formula	space group	system	theory	remark	result
amorphous SiOCN with 11% H (modelled as Si40O40N18C10H14)	-	reaction Si-C + NH3 → Si-NH2 + H-C of one molecule with one Si-C bond, at one 1.84 Å bond picked as typical, with the attacked Si bonded to 1 O and 3 C, and the leaving C to 2 H and 2 Si at angles of 105°, 109° and 114° to the bond, with the molecule beside it, before it reacts	r2SCAN+rVV10	the glass is a bond-switching model; other bonds change too	r(Si_attacked–C_leaving) 1.84 Å; internuclear distance r between the attacked silicon and the nitrogen of the attacking molecule 5.07 Å; N–H distance (N from the molecule, H the transferred atom) 1.02 Å; distance between the leaving C and the transferred H 4.32 Å
gas-phase dissociative ionization e⁻ + InMe3(OH2) → InMe2(OH2)⁺ + CH3 + 2 e⁻	-	-	ωB97M-V//ωB97X-D3(BJ)	not checked against measurements	thermodynamic threshold (T = 0 K) 7.96 eV
bare NiSi(010), in the setting Pnma, whose b is the shortest axis	-	tricarbonyl(trimethylenemethane)ruthenium adsorbed on a full inhibitor layer of aniline (bound by aniline → C6H6N* + H*; 2.7 per nm²), 1.13 nm² cell	transition-state theory on rev-vdW-DF2//r2SCAN+rVV10	not checked against measurements; the slab has a lower form; with estimated vibrations	activation energy of non-dissociative desorption at 250 °C (Arrhenius) 0.56 eV; log10 of the molecular desorption rate constant in s⁻¹ at 150 °C 10.9; log10 of the molecular desorption rate constant in s⁻¹ at 250 °C 12.2; log10 of the molecular desorption rate constant in s⁻¹ at 350 °C 13.0
the reaction TiBr4(g) + 10/3 SiH3CH3(g) → TiSi2(s) + 4/3 SiBr3CH3(g) + 4 H2(g) + 2 CH4(g)	-	-	r2SCAN+rVV10//rev-vdW-DF2	this method missed its lab check, putting depositions too far uphill	electronic energy of reaction -0.86 eV; thermodynamic driving force as ΔG of reaction at 200 °C, each gas at 1 bar -2.14 eV; thermodynamic driving force as ΔG of reaction at 300 °C, each gas at 1 bar -2.39 eV; thermodynamic driving force as ΔG of reaction at 400 °C, each gas at 1 bar -2.66 eV
MoF on Si-terminated tetragonal MoSi₂(112) with 12.1 preadsorbed F atoms per nm²	-	simulation cell of 1.24 nm² in the surface plane	r2SCAN+rVV10//rev-vdW-DF2	the same calculation in rev-vdW-DF2 missed its lab check on clean surfaces; the surface itself rearranges; an adsorbed state may be short-lived; may include a further rebuilding of the surface	ΔΔE_ads vs. clean surface (positive = weaker binding) 0.82 eV
clean ruthenium (0001) surface	-	tetrakis(tert-butoxo)hafnium adsorbed on a full inhibitor layer of aniline (bound by aniline → C6H6N* + ½ H2; 1.9 per nm²), lateral cell area: 1.57 nm²	r2SCAN+rVV10	-	minimum O(molecule)–H(inhibitor) distance 2.19 Å; minimum Hf(molecule)–N(inhibitor) distance 2.41 Å; Δz of the precursor's Hf from the undisturbed layer's top heavy atom, positive above it 2.4 Å; net Bader charge of the adsorbed molecule -0.08 e
(Be, Ge)-codoped w-AlN with Be on 25% and Ge on 25% of cation sites	-	fully relaxed, single Al₂₄Be₁₂Ge₁₂N₄₈ SQS	r²SCAN	-	longitudinal wave velocity along the c axis at constant electric displacement 10.10 km s⁻¹
an isolated pair of neutral Zn and Ge atoms	-	lowest electronic state found, head-on collision, by centre-of-mass energy	scalar-relativistic MP2	not checked against measurements	internuclear separation at closest approach for E = 1 eV 1.868 Å; internuclear separation at closest approach for E = 3 eV 1.726 Å; internuclear separation at closest approach for E = 10 eV 1.498 Å; internuclear separation at closest approach for E = 30 eV 1.256 Å; internuclear separation at closest approach for E = 100 eV 1.003 Å; internuclear separation at closest approach for E = 300 eV 0.795 Å
cubic AuGa₂	Fm-3m	single-crystalline, (110) top surface, in-plane current with I ⟂ [1-10], specularity parameter p = 0 at all surfaces	r2SCAN + a Boltzmann size-effect model	not checked against measurements; its bulk resistivity comes from a calculation that missed its lab check	295 K resistivity of a square nanowire, 5 nm × 5 nm cross-section 28.4 micro-ohm cm; 295 K resistivity of a square nanowire, 10 nm × 10 nm cross-section 19.6 micro-ohm cm; 295 K resistivity of a square nanowire, 20 nm × 20 nm cross-section 14.9 micro-ohm cm
clean Si(111)-2×2 with adatoms	-	band of the Si-B stretch of BH3 bonded to Si (mixed with the motion of the slab's own bonds; one mode per cell) at the reacting site after the step B2H6(g) → BH3* + BH3(g) (at an adatom and the nearest rest atom (bare Si and bare Si)), lateral cell size 1.5 nm²	rev-vdW-DF2	the product may have lower forms	ν̃_harm 530 cm⁻¹
gaseous SiCl3I⁻	-	doublet, anion of: trichloroiodosilane	ωB97X-D3(BJ)	-	maximum Hirshfeld atomic spin population for Cl 0.15; Hirshfeld spin population ρ_spin(I) 0.34
amorphous 5:1:6 indium-gallium-zinc oxide	-	O atom (bonded to 1 In, 1 Ga and 2 Zn; 2.81 Å from the defect) at interstitial H (charge -1; as H on metal; nearest metals Zn at 1.6 Å, Zn at 1.7 Å, In at 2.7 Å, In at 3.4 Å and Ga at 3.6 Å)	LAK on r2SCAN geometries	such values missed their lab check; a learned potential made the glass; usually not the lowest form at this charge; includes a lasting rearrangement of the glass	NQCC C_Q for ¹⁷O 1.65 MHz
HfO₂:Ce (Pca2₁, Ce on 6.25% of cation sites)	-	(111) film, +3% biaxial strain, Hf₃₀Ce₂O₆₄ SQS cell, homogeneous polarization switching via Pbcm with O crossing the cation planes	r²SCAN	the same calculation in r2SCAN+rVV10 missed its lab check; real films switch at far lower fields	intrinsic coercive field from the maximum slope of the switching path, forward 18.4 MV/cm; homogeneous-switching coercive field from the path's steepest slope, backward 18.4 MV/cm
gaseous NO3	-	name: the neutral radical of the nitrato ligand	ωB97M-V//ωB97X-D3(BJ)	not checked against measurements; spin-contaminated	VIE 13.03 eV
otherwise clean Si(001)-2×1 with rebonded SB steps	-	reaction H* + H* → H2(g) (recombinative desorption) at the two atoms of the upper terrace's last dimer (Si-H and Ge-H), 4.73 nm² cell	r2SCAN+rVV10	the steps were kept buckled, though a level form with spins is lower in some methods	ZPVE correction to the activation barrier -0.10 eV
reaction Ta((CH3)3CN)(N(CH3)2)2(NH3)* → Ta((CH3)3CN)(N(CH3)2)(NH3)* + N(CH3)2* on N-terminated ε-TaN(10-11)	-	-	RPBE//rev-vdW-DF2	this method puts whole depositions too far uphill	reaction energy for separately adsorbed reactants and products -0.93 eV
bare NiAl(110)	-	N atom (bonded to 2 C and Ti; one of 2 alike) of intact adsorbed Ti(NMe2)4, coverage 1.08 per nm²	RPBE ΔSCF on r2SCAN+rVV10 geometries	not checked against measurements; the hole is probably overscreened in this small cell	ΔBE(N 1s) relative to N bound to 2 C and Ti in TDMAT vapor, with the surface's pre-adsorption work function φ added 0.07 eV
amorphous Al2O3 with 7.2 F per nm²	-	surface F atom (bonded to Al, and to In of the adsorbate; 0.7 Å below the adsorbate-free surface's top heavy atom) beside intact adsorbed InMe3, coverage 0.90 per nm²	HSE06 ΔSCF on r2SCAN+rVV10 geometries	its lab check passed, but had no case like this; one small patch, and a learned potential made the glass; the surface is metastable, as it has a lower form; at best metastable, as a reacted form is lower; a bond of the surface opens	BE(F 1s) relative to E_vac of the surface prior to adsorption (single-line experimental calibration) 691.91 eV
amorphous 1:3:6 indium-gallium-zinc oxide	-	O atom (of a hydroxyl; neighbours Zn at 2.00 Å (which has 4 O), Zn at 2.12 Å (5 O), Zn at 2.19 Å (5 O); H at 0.990 Å; 0.99 Å from the defect) at interstitial H (charge +1; as a hydroxyl; nearest metals Zn at 2.4 Å, Zn at 2.5 Å, Zn at 2.6 Å, Zn at 2.8 Å and Zn at 2.9 Å)	LAK ΔSCF on r2SCAN geometries	a learned potential made the glass; includes a lasting rearrangement of the glass; without the cell's charged background, about 0.2 eV higher per unit of positive charge	core-electron binding energy shift ΔCEBE of O 1s from the O mean in the defect-free film 1.38 eV
hexagonal tantalum disilicide	P6₂22	gold diffusion via vacancies, on the Si sublattice, in a pair with one Si vacancy	optB86b-vdW on r2SCAN geometries	not checked against measurements; activation energies built on it missed their lab check	migration barrier within the (001) plane 0.86 eV; upper bound on the migration barrier for three-dimensional diffusion 0.88 eV; highest transition-state energy among the impurity hops, referenced to the ground-state impurity–vacancy complex 0.74 eV
first transition state in the aqueous cleavage of the Si-N bond of Si(NH2)3-N(SiH3)2 (a cluster model of silicon nitride) by NH2OH (by its O)	-	3 further explicit waters, etchant at 1 mol/L, associative path; at this point: Si-O forms	ωB97M-V/SMD//B3LYP-D4	-	Wiberg bond index (WBI) for the Si-N bond to the departing group 0.73; partial charge on the central Si from IAO population analysis 1.73 e; IAO charge on the leaving N -1.32 e; Wiberg index of the developing Si···O bond 0.11
(-111)-oriented monoclinic HfO₂ after surface hydroxylation (2.3 × 10¹⁴ terminal and 2.3 × 10¹⁴ bridging OH groups/cm²)	-	surface O atom (bonded to Hf, and to C of the adsorbate; accepting an H bond from O; level with the adsorbate-free surface's top heavy atom) beside reacted CH2 (turned into CH3 (with H from the slab, on O)), surface coverage 0.76 nm⁻²	r2SCAN+rVV10	other products may be lower	length of the O–Hf bond 2.01 Å; interatomic distance of the O-C bond (substrate to adsorbate) 1.41 Å; H-bond distance as acceptor, measured to the H on the donor O 1.78 Å
CH₃NHCCH₂* dissociation to CH₂CNHCH₂* + H* at the (111) surface of rhodium	-	-	optB88-vdW//rev-vdW-DF2	not checked against measurements	reaction energy for separately adsorbed reactants and products -0.02 eV
aqueous-phase scission of the germanium–oxygen bond in Ge(OH)₃-OGeH₃ (a molecular model for GeO₂) by the HF₂⁻ ion	-	3 additional explicit water molecules, 1 M etchant, associative mechanism	ωB97M-V/C-PCM//B3LYP-D4	this method missed its lab check	product-complex free energy at 25 °C, referenced to the free reactants -5.4 kJ/mol